With transition-state theory on optB88-vdW//r2SCAN+rVV10 (no better than guessing on published processes), we obtain for the initial uptake of bis(cyclopentadienyl)ruthenium with no inhibitor on Ru(0001) (clean) vs. a-TiO₂ (4.1 OH nm⁻²) (precursor pressure at the surface 10 Pa) (remark: r2SCAN+rVV10 missed its lab check on sticking probabilities; first steps on ideal surfaces, not a film's selectivity; one patch of a glass that a learned potential made; the limits are for a further step that takes 1 s or no time; this approach missed its lab check on selectivity; uptake on Ru(0001) may be too high) a lower limit of log10 of the uptake-rate ratio Ru(0001)/TiO₂ at 150 °C of 0.0 and a maximum log10 ratio of uptake rates, Ru(0001) over TiO₂, at 150 °C (upper bound) of 9.2.